ZnTiWO6 (Cm, No. 8) was studied in LDA (remark: doubtful), where its effective mass of electrons equals 1.50 mₑ. Within PBE, Na4ZrCO6 (C2, No. 5) (+1.5% (010) biaxial strain) is found to have an effective mass of electrons of 0.59 mₑ. Within PBE, HfGeSi2O8 (P3m1, No. 156) is found to have an effective mass of electrons of 0.64 mₑ. Within PBE+D3(BJ), In4Se3S (P3m1) is found to have an effective mass of electrons of 0.08 mₑ. Within PBEsol, InAl2P2Sb (P3m1, No. 156) is found to have an effective mass of electrons of 0.11 mₑ. Within LDA, Cd5HgS6 (P3m1, No. 156) is found to have an effective mass of electrons of 0.07 mₑ. Within GLLB-SC, CdZn2S2Se (Imm2, No. 44) is found to have an effective mass of electrons of 0.16 mₑ. Within PBEsol, Cd5ZnS5Se (P2, No. 3) (uniaxially strained by -3% along [001]) is found to have an effective mass of electrons of 0.11 mₑ. 6H-SiC (P63mc) (+3% biaxial strain in the (0001) plane) was studied in GLLB-SC, where its effective mass of electrons equals 0.43 mₑ. Experiment gives unstrained SiC (6H, P63mc) an electron mass of 0.69 m_e. KLaTi2O6 (Amm2, No. 38) was studied in r²SCAN, where its effective mass of electrons equals 0.69 mₑ. Hf2ZrGeO8 (Cm, No. 8) was studied in mBJ, where its effective mass of electrons equals 1.27 mₑ. NaLaZr2O6 (I-42m, No. 121) was studied in mBJ, where its effective mass of electrons equals 3.99 mₑ.